| Crystal | Case | Method | Remark | Result |
|---|---|---|---|---|
| monoclinic zirconium(IV) oxide | Zr-site Ti, spin-polarized, total moment 1 μB at charge state -1 and 2 μB at charge state -2 | HSE06 | such energies were too low in their lab check | vertical photoionization energy (electron release from charge -2) 1.02 eV |
| amorphous oxide of In and Zn in the atomic ratio 2:1 | In atom (bonded to 5 O; 3.06 Å from the defect) at interstitial H (charge -1; as a hydroxyl; nearest metals Zn at 2.4 Å, Zn at 2.5 Å, In at 2.7 Å, In at 2.8 Å and In at 3.0 Å) | r2SCAN | such values missed their lab check, which had only other elements; a learned potential made the glass; metals trap two of the electrons, and in HSE06 such forms are almost never as stable as charge +1; includes a lasting rearrangement of the glass | quadrupole coupling C_Q of ¹¹⁵In 281 MHz; field-gradient asymmetry η 0.72 |